Ga₂Al₃As₃Sb₂ (space group No. 44) was studied in DFT (r2SCAN), where its reciprocal of the direction-averaged inverse hole effective mass equals 0.188 m₀. Within TASK, Pb3Zn2Se2Te3 (space group Cm) is found to have a reciprocal of the direction-averaged inverse hole effective mass of 0.540 m₀. Within mBJ, NaSrZnBi (space group No. 216) is found to have a reciprocal of the direction-averaged inverse hole effective mass of 0.204 m₀. Al₂SiSe (space group No. 122) was studied in DFT (r2SCAN), where its reciprocal of the direction-averaged inverse hole effective mass equals 0.565 m₀. Cd₃SbClI₂ (space group No. 6) was studied in DFT (r2SCAN), where its reciprocal of the direction-averaged inverse hole effective mass equals 0.262 m₀. Within r2SCAN+SOC, YNaSSe (space group No. 65) is found to have a reciprocal of the direction-averaged inverse hole effective mass of 0.441 m₀. Within DFT-PBEsol, Ba2Ag5BiSe5S (space group Cm) is found to have a reciprocal of the direction-averaged inverse hole effective mass of 0.814 m₀, a modulus of rigidity (Hill average) of 18.72 GPa, an isotropic Young's modulus in the Voigt–Reuss–Hill (VRH) scheme of 50.30 GPa, a highest zone-center phonon frequency of the computed cell of 232.2 cm^-1, an enthalpy of mixing ΔH_mix from the C2/m end members Ba₂Ag₅BiS₆ and Ba₂Ag₅BiSe₆ of 3.643 meV atom⁻¹ and a Poisson's ratio (Voigt–Reuss–Hill average) of 0.344. calcium ferrate(VI) (space group No. 88) was studied in r2SCAN+rVV10, where its reciprocal of the direction-averaged inverse hole effective mass equals 3.676 m₀ and its maximum spin magnetic moment on a single atom equals 1.325 μB. Within DFT (r2SCAN), Ag₂AsPN₄ (space group No. 82) (remark: doubtful) is found to have a reciprocal of the direction-averaged inverse hole effective mass of 1.482 m₀. Within vdW-DF-cx, Pb2Sn3HgSe6 (space group Cm) is found to have a reciprocal of the direction-averaged inverse hole effective mass of 0.355 m₀. Within HSE06+D3(BJ), Li₂TeSeO₆F₂ (space group No. 8) (remark: doubtful) is found to have a reciprocal of the direction-averaged inverse hole effective mass of 6.830 m₀. Within DFT-PBEsol, RbLi₅H₄At₂ (space group No. 21) is found to have a reciprocal of the direction-averaged inverse hole effective mass of 1.136 m₀. Within DFT (LDA), SrCaMgP₂ (space group No. 36) is found to have a reciprocal of the direction-averaged inverse hole effective mass of 0.411 m₀. Mg₂Al₂Se₃Te₂ (space group No. 164) was studied in rev-vdW-DF2, where its reciprocal of the direction-averaged inverse hole effective mass equals 2.006 m₀, its modulus of rigidity (Hill average) equals 19.35 GPa, its isotropic Young's modulus in the Voigt–Reuss–Hill (VRH) scheme equals 48.67 GPa, its elastic constant C11 equals 78.35 GPa and its elastic constant C12 equals 27.38 GPa. Hf₃TiRh₄Sb₄ (space group No. 215) was studied in DFT-PBEsol, where its reciprocal of the direction-averaged inverse hole effective mass equals 0.459 m₀, its modulus of rigidity (Hill average) equals 67.17 GPa, its isotropic Young's modulus in the Voigt–Reuss–Hill (VRH) scheme equals 176.2 GPa, its elastic constant C11 equals 238.6 GPa and its elastic constant C12 equals 115.0 GPa. Within AM05, AgCaAsS₄ (space group No. 82) is found to have a reciprocal of the direction-averaged inverse hole effective mass of 2.051 m₀.